First-principles data

zincblende zinc selenide (F-43m), biaxially strained by +2.25% in the (001) plane, cell otherwise fixed by PBEsol -> hole eff. mass (directional harmonic avg.) 0.199 mₑ, energy difference ΔE with respect to the unstrained lattice 8.037 meV atom⁻¹, direction-averaged in-plane stress σip (positive for tension) 2.906 GPa; vs measured: unstrained ZnSe (zincblende, F-43m): hole mass 0.6 m_e
w-aluminum nitride, +3% isotropic strain within the (0001) plane by PBEsol -> hole eff. mass (directional harmonic avg.) 0.623 mₑ, VRH shear modulus G 112.9 GPa, aggregate Young's modulus Y (VRH) 276.6 GPa, C11 328.8 GPa, C12 96.79 GPa; vs measured: unstrained AlN (P63mc): shear modulus 126 GPa (ceramic, hot-pressed), Young's modulus 320 GPa (ceramic); unstrained AlN (wurtzite, P63mc): C11 419 GPa (ultrasonics), C12 148.4 GPa
wurtzite ZnO (P63mc), +2.25% biaxial strain in the (0001) plane, other dimensions held by r2SCAN -> hole eff. mass (directional harmonic avg.) 0.543 mₑ, energy difference ΔE with respect to the unstrained lattice 12.12 meV atom⁻¹, direction-averaged in-plane stress σip (positive for tension) 7.036 GPa; vs measured: unstrained ZnO (P63mc): hole mass 0.59 m_e (overall value)
ZnBeSe2 (R3m), +1% isotropic strain within the (0001) plane by PBE -> hole eff. mass (directional harmonic avg.) 0.340 mₑ
rubidium hexafluorosilicate (Fm-3m), in the K2SiF6 lattice by r2SCAN (remark: doubtful) -> hole eff. mass (directional harmonic avg.) 6.772 mₑ
rocksalt strontium sulfide, +0.75% isotropic strain within the (001) plane by PBEsol -> hole eff. mass (directional harmonic avg.) 0.506 mₑ, VRH shear modulus G 33.76 GPa, aggregate Young's modulus Y (VRH) 82.79 GPa, energy difference ΔE with respect to the unstrained lattice 1.173 meV atom⁻¹, direction-averaged in-plane stress σip (positive for tension) 0.967 GPa
macedonite (lead titanate) by PBEsol -> hole eff. mass (directional harmonic avg.) 0.477 mₑ
cubic sodium zinc fluoride by PBEsol (remark: doubtful) -> hole eff. mass (directional harmonic avg.) 1.083 mₑ